Computed values

Within rVV10, Mo$_{3}$S$_{4}$Te$_{2}$ [Cm] is found to have a m$_{h}$* (harmonic average over directions) of 0.982 m₀, a Hill shear modulus of 31.03 GPa, a Hill Young's modulus E$_{H}$ of 77.26 GPa and a ν (Hill average) of 0.245.
Co$_{35}$Sb (cobalt antimonide) [P$\bar{6}$m2] was studied in PBEsol+DMFT, where its largest persistent d-electron local moment in the paramagnet equals 0.755 Bohr magnetons and its maximum instantaneous local moment of a d shell equals 1.623 Bohr magnetons.
Within PET-OMat-S+D3(BJ) (machine-learned potential), Ge substituting for In (6-fold site) in MgIn2O4 [Imma] (1 in 8) is found to have an energy of substitution of 0.40 eV.
Within HSE06, a neutral yttrium monovacancy (14-fold site) in MgY$_{4}$Rh$_{5}$ intermetallic [P4/mmm] (40-atom cell) is found to have a D(E) averaged from about 0.4 eV below to about 0.4 eV above E$_{F}$ of 0.321 states/eV per atom.